compound  case  method  remark  result
(101) α-cristobalite SiO<sub>2</sub> bearing 4.9 NH<sub>2</sub> groups per nm²  etch step (*O)3Si(NH2) + HCl(g) → (*O)3SiCl + NH3(g) (HCl replacing NH2), 1.63 nm² surface cell  HSE06-D3(BJ)//r²SCAN+rVV10 with a CCSD(T) cluster correction  r2SCAN+rVV10 missed its lab check on barriers; a higher saddle may lie on the way; a lower path may exist; the saddle covers only a later part of the step; the saddle covers only part of the step; the surface is metastable, as it has a lower form  reverse barrier (from the adsorbed products) 1.07 eV
Si(001)-(2×1)-Cl surface  reaction SiH4(g) + Cl* → H* + SiH3Cl(g) (exchange with a surface group; the two bonds swap partners) at a surface Ge atom next to Ge, 2.36 nm² surface cell  r²SCAN+rVV10  not checked against measurements; a higher saddle may lie on the way; other bonds change too; the saddle covers only a later part of the step; the saddle covers only part of the step  reverse barrier (from the adsorbed products) 1.39 eV
GaN(10-10) (clean surface)  etch step CF3I(g) → CF3 (on 1 Ga) + I (on 1 Ga), where the CF3 is held only through its F, with no bond from its C to the surface (CF3I breaking its C-I bond), 0.99 nm² surface cell  HSE06-D3(BJ)//r²SCAN+rVV10  not checked against measurements; a far lower form of the product probably exists  reverse barrier 0.05 eV
a regular Ge-Ge bond near the interface of GeO2 on Ge(001) (model 2)  0.0 Å into the Ge from interface 1, total charge +1, reaction: Ge-H-Ge → Ge-Ge + H on a nearby anion  r2SCAN meta-GGA  one path at one site in one model; the products have a lower arrangement; not checked against measurements  reverse barrier 2.02 eV; reaction energy (final less initial state) -0.72 eV
clean amorphous Al<sub>2</sub>O<sub>3</sub> surface  ligand transfer O* + COF2 → O-COF* + F*, which hands F to a top Al atom (originally bonded to 3 O), 1.11 nm² surface cell  RPBE//r²SCAN+rVV10  not checked against measurements; a higher saddle may lie on the way; one patch of a glass that a learned potential made; the saddle covers only a later part of the step; the saddle covers only part of the step  reverse barrier 1.13 eV
undercoordinated As with two Ga neighbours and one As neighbour near the Al<sub>2</sub>O<sub>3</sub>/GaAs(001) interface with an As-terminated GaAs  1.6 Å into the GaAs from interface 2, the lower As-terminated (001) face of GaAs against Al2O3, total charge 0, reaction: As-H + H′2 → As-H′ + HH′  HSE06 hybrid DFT  one path at one site in one model; an end point may not be fully relaxed; more than one step, with one saddle converged; the path dips below its end; not checked against measurements  reverse barrier 0.83 eV
hydroxylated wurtzite ZnO (10-10) with terminal OH, bridging OH and H<sub>2</sub>O densities of 3.0, 3.0 and 3.0 nm⁻² respectively  reaction O-H* + SiH(NMe2)3 → O-SiH(NMe2)2* + HNMe2 (first ligand exchange), 1.34 nm² surface cell  rev-vdW-DF2//r²SCAN+rVV10  r2SCAN+rVV10 missed its lab check on barriers; a higher saddle may lie on the way; a lower path may exist; the by-product is still bonded  reverse barrier (from the adsorbed products) 0.21 eV
clean Ge(100)-p(2×2) with buckled dimers  reaction SiH3* → SiH2* + H* (further dissociation; following SiH3(NiPr2) → SiH3* + NiPr2*; the grafted Si is bonded to one Ge of the surface), 1.28 nm² surface cell  rev-vdW-DF2//r²SCAN+rVV10  not checked against measurements; a lower path may exist; a spin crossing wasn't calculated; a state may be no true minimum; a structure isn't fully relaxed; its electronic state is in doubt  reverse barrier 0.79 eV